First-principles data

| Crystal | Symmetry | Theory | Shear modulus [GPa] | Young's modulus [GPa] |
|---|---|---|---|---|
| ScMnAl8 | Amm2 | r2SCAN meta-GGA | 40 | 105 |